DFT results

With B3LYP-D4/C-PCM with no outer waters, we obtain for [TaF(OH)4(H2O)] dissolved in water (singlet octahedral complex) a Ta–F bond length of 1.973 angstrom, a length of the shortest Ta–OH bond of 1.927 angstrom, a largest Ta–O(hydroxido) bond distance of 1.957 angstrom and a bond length R(Ta–OH₂) of 2.288 angstrom.